DFT results

Crystal & Method & Remark & Activation barrier relative to the adsorbed reactant [eV] & Apparent activation barrier, referenced to the gas-phase reactant [eV] \\
\hline
cyclo[CH(SiCl$_3$)CHCHCHCH]* → cyclo[CH(SiCl$_2$)CHCHCHCH]* + Cl* on Si-terminated RhSi(011) (MnP type, b < a < c) & rev-vdW-DF2 & this method missed its lab check & 1.30 & -0.43 \\